DFT results

* InCu22Ca6 (Fm-3m): r2SCAN meta-GGA formation energy -0.11 eV per atom
* Pd4CaBaSi4 (Pmma): r2SCAN meta-GGA formation energy -0.74 eV per atom
* ReNbO6 (P2_1): r2SCAN+rVV10 formation energy -2.13 eV per atom
* NiSi5P4 (I-4): r2SCAN+rVV10 formation energy -0.23 eV per atom
* GaHfSe3 (R3m): r2SCAN+rVV10 formation energy -1.04 eV per atom
* Be2ThYSi2 (P-3m1): r2SCAN meta-GGA formation energy -0.69 eV per atom
* V2Mo2C3 (C2/m): r2SCAN meta-GGA formation energy -0.35 eV per atom
* Mg3Ca3Te2O12 (R3): r2SCAN+rVV10 formation energy -2.50 eV per atom
* NaHf2Nb2Ge2O (P4/nmm): DFT (PBEsol) formation energy -1.01 eV per atom
* InTlCl2 (P2_13): r2SCAN meta-GGA formation energy -1.05 eV per atom
* AgCu2Ga3O6 (C2/m): HSE06 hybrid DFT formation energy -1.37 eV per atom
* Zn2GeTe4 (I-4): r2SCANh formation energy -0.37 eV per atom